Within r2SCAN+U+rVV10, F₆MnNb [Fm3̄m] is found to have a net magnetic moment of 0.00 μB/atom.
AcMnO₃ [Imma] was studied in r2SCAN, where its net magnetic moment equals 0.80 μB/atom.
RbAgBrCl2 [I4/m] was studied in HSEsol, where its net magnetic moment equals 0.07 μB/atom.
Within r2SCAN, CdHfO₆RbTa [P2₁/m] is found to have a net magnetic moment of 0.00 μB/atom.
Within PBE, Cs3Mo2F9 [R3m] is found to have a net magnetic moment of 0.00 μB/atom.
BaMoS4 [I41/a] was studied in r2SCAN, where its net magnetic moment equals 0.00 μB/atom.
BaFeNO [I2₁2₁2₁] was studied in r2SCAN+rVV10, where its net magnetic moment equals 0.00 μB/atom.
AsAuCs₂ [P3₁21] was studied in r2SCAN, where its net magnetic moment equals 0.00 μB/atom.
Within r2SCAN, CuFe2O4 [R3m] (remark: the magnetic order is undecided) is found to have a net magnetic moment of 0.00 μB/atom. Measurements on CuFe2O4 (phase not stated) find a saturation moment per atom of 0.186 μB (0 K, annealed at 360 °C).
Within PBE, CrF₆KNi [F4̄3m] is found to have a net magnetic moment of 0.56 μB/atom.
Within r2SCAN, CaEu₄O₅ [I4/m] is found to have a net magnetic moment of 2.80 μB/atom.
Within PBE, EuLiTe [Pnma] is found to have a net magnetic moment of 2.67 μB/atom.
Within r2SCAN, CoCu₂Li [P6̄m2] (remark: the magnetic order is undecided) is found to have a net magnetic moment of 0.00 μB/atom.
La₂Lu₃P₄ [R3̄m] was studied in PBE, where its net magnetic moment equals 0.00 μB/atom.
Al₃CuNi₂Sc₃ [P6̄] was studied in r2SCAN, where its net magnetic moment equals 0.00 μB/atom.
TlCu2VO4 [P42/n] was studied in r2SCAN, where its net magnetic moment equals 0.00 μB/atom.